Computed values

When the (010) surface of Fe9Ge (space group C2/m) (6.0 Å film) is calculated with r2SCAN, the work function is 4.72 eV.

We ran r2SCAN+D3(BJ) on a sheet of TaMoS2Se2 (space group P2/m) (1 layer) (remark: doubtful) and found that its work function is 5.97 eV.

When a (010) film of ScAu5 (about 8 Å thick, with Cu for the outermost Au) is calculated with HSE06, the work function is 3.49 eV.

When a (11-20) film of ScInAl (about 14 Å thick, with Ga for the outermost Al) is calculated with r2SCAN, the work function is 4.26 eV.

When the (0001) surface of La2Pd6B (space group R-3m) (20.5 Å film) is calculated with HSE06, the work function is 3.80 eV.

When the (11-20) surface of CoNi3 (space group P-6m2) (4.9 Å film) is calculated with HSE06 (remark: doubtful: the cells may be in different spin or electronic states, so their differences needn't come from the stated change), the work function is 4.24 eV.

When the (10-10) surface of BaGa4Pt2Rh (space group R-3m) (4.9 Å film) is calculated with HSE06, the work function is 3.98 eV.

We ran PBEsol on the (100) surface of Sr2InAs2 (space group Cmc21) (6.5 Å film) and found that its work function is 3.23 eV.

When the (0001) surface of Sc3Zr (space group P63/mmc) (7.6 Å film) is calculated with HSE06, the work function is 3.86 eV.

We ran HISS on the (100) surface of ZrMoO4 (space group Cmmm) (10.0 Å film) (remark: doubtful: this k-mesh is coarse for a metal) and found that its work function is 5.42 eV.

We ran r2SCAN on the (10-10) surface of Al3Hf3PdRh2 (space group P-62m) (18.5 Å film) and found that its work function is 4.08 eV.

We ran PBEsol on the (111) surface of Al2BIr6 (space group Fm-3m) (18.1 Å film) and found that its work function is 5.45 eV.